Computed values

Calculations on initially clean Rh(100) after adsorption of 13.9 Br atoms per nm² (cell area 1.15 nm²) with r2SCAN+rVV10 (remark: a rebuilt layer, which a real surface needn't reach; from a provisional projection; its electronic state is in doubt) yield a Br-Rh ICOHP (avg.), added Br attached to 2 Rh of -2.24 eV and an ICOBI_avg (Br–Rh) for added Br with 2 Br–Rh bonds of 0.45.